Computed values

* Be3ZnSe4 (space group Pmn2_1, No. 31): r2SCAN+rVV10, without spin-orbit coupling, averaged at 300 K, over all directions mean hole mass 0.77 mₑ
* Hf9N10H2 (space group P-3m1, No. 164): r²SCAN formation energy -1.70 eV per atom
* ThMgAl44Si14 (space group P4/m): PBEsol magnetic moment 0.00 μB per atom
* Zn9InC10N20 (space group P1, No. 1), non-spin-polarized: r²SCAN formation energy -0.12 eV per atom